Calculated properties

r²SCAN gives Cs2I4InLi (space group P2/m) a ⟨dNN⟩ (Li site, 6-fold coordination) of 3.269 Å. GGA-PBEsol predicts that lithium hexafluorobismuthate (LiBiF6) (space group P312) (remark: doubtful) has a ⟨dNN⟩ (Li site, 6-fold coordination) of 2.062 Å. HSE06 gives AgLiO2 (space group C2/m) a ⟨dNN⟩ (Li site, 6-fold coordination) of 2.197 Å.